First-principles data

formula & space group & system & theory & remark & result \\
\hline
Ta4AlC3 & P63/mmc & r2SCAN structure & HSE06 + Boltzmann transport with a constant mean free path & the same calculation in r2SCAN missed its lab check & ordinary weak-field Hall coefficient at 295 K (negative if electron-like) (field along a) -10.2 ×10⁻¹⁰ m³/C; ordinary weak-field Hall coefficient at 295 K (negative if electron-like) (field along c) -0.079 ×10⁻¹⁰ m³/C; ordinary weak-field Hall coefficient at 295 K (negative if electron-like) (averaged over directions) -6.82 ×10⁻¹⁰ m³/C \\
Li$_3$Au & Fm$\bar{3}$m, #225 & - & PBEsol + Boltzmann transport with electron-phonon scattering & the same calculation in r2SCAN missed its lab check on Hall coefficients for a constant mean free path; the lattice has imaginary phonons at 295 K in one or more functionals; the phonons aren't converged & ordinary weak-field Hall coefficient at 295 K (negative if electron-like) 1.90 ×10⁻¹⁰ m³/C; phonon-limited Hall mobility at 295 K 8.4 cm²/(V s) \\
CrB-type YSi & Cmcm & r2SCAN structure, axes c < a < b & LAK + Boltzmann transport with a constant relaxation time & the same calculation in r2SCAN missed its lab check on Hall coefficients for a constant mean free path; so anisotropic that a polycrystal's value can lie far from the mean & ordinary weak-field Hall coefficient at 295 K (negative if electron-like) (field along a) 0.965 ×10⁻¹⁰ m³/C; ordinary weak-field Hall coefficient at 295 K (negative if electron-like) (field along b) 7.69 ×10⁻¹⁰ m³/C; ordinary weak-field Hall coefficient at 295 K (negative if electron-like) (field along c) 4.84 ×10⁻¹⁰ m³/C; ordinary weak-field Hall coefficient at 295 K (negative if electron-like) (averaged over directions) 4.50 ×10⁻¹⁰ m³/C \\
niobium tin carbide MAX phase & P6$_3$/mmc, #194 & r2SCAN structure & r²SCAN + Boltzmann transport with a constant relaxation time & this method missed its lab check on Hall coefficients for a constant mean free path; a component's sign depends on the scattering that is assumed & ordinary weak-field Hall coefficient at 295 K (negative if electron-like) (field along a) -3.38 ×10⁻¹⁰ m³/C; ordinary weak-field Hall coefficient at 295 K (negative if electron-like) (field along c) -0.254 ×10⁻¹⁰ m³/C; ordinary weak-field Hall coefficient at 295 K (negative if electron-like) (averaged over directions) -2.34 ×10⁻¹⁰ m³/C \\